At the PBEsol level, the neutral point defect Ge_i in Hf2Ge (I4/mcm, tetragonal) (24-atom supercell) shows a greatest distance moved by any host atom of 0.619 Å. At the PBE+rVV10L level, InGa4As5 (Cm, monoclinic) shows a calculated HOMO-LUMO energy gap ΔEHL of 0.000 eV.